DFT results

Formula  System  Theory  Remark  Gibbs energy barrier at 25 °C (largest rise from the reactants or any minimum reached first) [kJ/mol]  Log10 of the Eyring rate per bond in s⁻¹ (25 °C, 1 mol/L of etchant)
aqueous cleavage of the Si-O bond of SiF-O at a corner of the cage Si4O6, whose other corners bear H (a cluster model of SiO2) by water (helped by H3PO4)  microsolvated by 3 extra waters, 1 mol/L etchant, associative route  PBE0-D3(BJ)/SMD//B3LYP-D4  this method missed its lab check  36.2  6.5